DFT (r2SCAN) predicts that MoSi2N4 [R3m] has a net magnetic moment of 0.00 μB/atom.

DFT (r2SCAN) gives Ni2Al2GeSi [Pnma] a net magnetic moment of 0.00 μB/atom.